Calculated properties

formula  symmetry  system  theory  remark  result  experiment
HfCu2As2  P-3m1  Si incorporated on the As sublattice, on 1 of 18 sublattice sites  PBEsol  -  average DOS within approximately ±0.4 eV of the Fermi level 0.188 states/eV per atom  -
ilmenite-type zinc metatitanate  R-3  -  HSE06  -  calculated E_gap 4.86 eV  band gap 3.1 eV
SnWTa2S8  P1  -  LDA (VWN)  -  average DOS within approximately ±0.4 eV of the Fermi level 0.379 states/eV per atom  -
alpha-cristobalite germanium dioxide  P4_12_12  In incorporated on the Ge sublattice, on 1 of 8 sublattice sites  HSE06  -  calculated energy gap between occupied and unoccupied states 2.359 eV; total magnetic moment per cell 1 Bohr magnetons; maximum site-projected spin moment 0.434 Bohr magnetons  -
WNbS2Se2  C2/m  sheet, 1-layer slab  rVV10  -  average DOS within approximately ±0.2 eV of the Fermi level 0.560 states/eV per atom  -
Sn3Ge2Se10  P-1  neutral Sn self-interstitial, 30-atom cell, chemical potentials of the pure elements  HSE06+D3(BJ)  doubtful: it includes the strain energy of another functional's geometry  energy of formation -0.47 eV  -
ScYAs (100) surface  P4/nmm  10.2 Å thick film  r²SCAN  -  calculated E_gap 0.00 eV  -
H2MnOCl2 (100) surface  Pnma  13.3 Å thick film  N12  -  valence band maximum below the vacuum level 5.45 eV  -
SnCs2Cl2At2  I4/mmm  -  r2SCAN+D3(BJ)-ATM  -  E_form -1.62 eV per atom  -
PdNb2Si2 (100) surface  P4/mbm  15.9 Å thick film  vdW-DF2  -  average DOS within approximately ±0.2 eV of the Fermi level 0.766 states/eV per atom  -
InTi2N MAX phase  -  Ga incorporated on the In sublattice, on 1 of 8 sublattice sites  r2SCAN-L  -  average DOS within approximately ±0.4 eV of the Fermi level 0.525 states/eV per atom  -
Hf2S3Te  C2/m  sheet, 2-layer  rVV10  -  cleaving energy 0.40 J/m2  -
GaInPd2  P4/mmm  -  PBEsol  -  cell volume per atom 15.8 Å³ per atom  -
ScNi2Al3  P63/mmc  neutral Al-on-Ni antisite, 48-atom cell, from the pure elements  AM05  doubtful: it includes the strain energy of another functional's geometry  energy of formation 1.09 eV  -
Tl2ReBr6  C2/m  sheet, 2 layers  HSE06  not the ground state  net spin moment 0.33 Bohr magnetons per atom  -
AuK2Br5  I4mm  -  GW (G₀W₀@r2SCAN)  -  calculated E_gap 1.98 eV  -
AuSb4Te7  P-3m1  Bi incorporated on the Sb sublattice (site 2 of 2), on 1 of 12 sublattice sites  vdW-DF2  doubtful: the cells may differ in a second way, such as a distortion that only some of them made, so their differences needn't come from the stated change  energy of substitution -0.51 eV  -
AuCuRb10O4Te2  I4/mmm  -  MACE-MPA-0 (machine-learned potential)  -  cell volume per atom 34.0 Å³ per atom  -
Hf5S3Se5Te2  P3m1  neutral Se self-interstitial, simulation box of 45 atoms  r2SCAN+rVV10  -  average DOS within approximately ±0.4 eV of the Fermi level 0.236 states/eV per atom  -
SnCu8 (001) surface  I4/mmm  7.4 Å thick film  r2SCAN+D3(BJ)  doubtful: the k-mesh, or the interpolation on it, may be too coarse  average DOS within approximately ±0.2 eV of the Fermi level 0.214 states/eV per atom  -
ZnNbTi2 (100) surface  I4/mmm  5.9 Å thick film  PBEsol  -  surface energy 2.08 J/m2  -
Al3CoRh2  P4/mmm  neutral antisite Rh on the Co sublattice, simulation box of 24 atoms  PBEsol+SOC  -  average DOS within approximately ±0.4 eV of the Fermi level 0.330 states/eV per atom; total magnetic moment per cell 0.496 Bohr magnetons; maximum site-projected spin moment 0.232 Bohr magnetons; maximum absolute local orbital moment 0.014 Bohr magnetons  -
AgInSn2  P4/mmm  Pb substituting for Ag, 1 in 9  rev-vdW-DF2  doubtful: it includes the strain energy of another functional's geometry  energy of substitution 0.40 eV  -
Hf5Ge3  P6_3/mcm  Au incorporated on the Hf sublattice (15-fold site), on 1 of 20 sublattice sites  r²SCAN  -  cell length a 7.945 angstrom; unit-cell edge length c 5.596 angstrom; average of the 15 shortest interatomic distances from the doping site 3.413 angstrom; change in cell volume per atom 0.648 %  -
BaAuFeF6  C2  -  PBEsol  doubtful: two programs disagree under PBEsol  net spin moment 0.56 Bohr magnetons per atom  -
Al5Si (10-10) surface  P-62m  12.7 Å thick film  HSE12s  doubtful  average DOS within approximately ±0.2 eV of the Fermi level 0.374 states/eV per atom  -
Bi2Sc2La2P  I4/mmm  neutral La-site vacancy, simulation box of 35 atoms  LDA  -  average DOS within approximately ±0.4 eV of the Fermi level 0.771 states/eV per atom  -
Zn5Ag4Hf (110) surface  P4/mmm  8.7 Å thick film  r²SCAN  -  surface energy 1.18 J/m2  -
WIr  P4/mmm  (110) surface, 5.8 Å film  HSE06  -  average DOS within approximately ±0.2 eV of the Fermi level 0.738 states/eV per atom  -
PtCs2IClBr2  Pm  -  r²SCAN  -  shear modulus (VRH average) 5.70 GPa; Young's modulus (Voigt–Reuss–Hill average) 14.25 GPa; alloy formation enthalpy from the Pmm2 parent compounds Cs2PtCl2Br2 and Cs2PtI2Br2 0.163 meV/atom; isotropic Poisson ratio (VRH) 0.249; speed of sound (longitudinal, polycrystalline) 1.980 km/s; vt (polycrystal) 1.144 km/s  -
Ni4ZrHf2Sb4  I-42m  neutral antisite Sb on the Hf sublattice, simulation box of 33 atoms  r2SCAN+rVV10  -  calculated largest energy gap near the Fermi level 0.415 eV; calculated energy gap between occupied and unoccupied states 0.000 eV  -
SnSi3  C2/m  neutral Sn-site vacancy, 32-atom supercell, Si-rich conditions  PET-OMat-S (machine-learned potential)  -  energy of formation 1.43 eV  -